Calculations on Ni(PF3)4* → Ni(PF3)3* + PF3* on CH3-precovered (2.4 nm⁻²) Al/Ni-terminated NiAl(110) (simulation cell of 1.64 nm² in the surface plane) with rev-vdW-DF2 yield a d(Ni–P) at the transition state for the bond being cleaved of 3.03 Å, a modulus of the imaginary harmonic frequency of the transition structure on a rigid slab of 59 cm-1, a q_ads(TS), net Bader charge of -0.25 e and a ZPE(TS) − ZPE(reactant state) of -0.06 eV.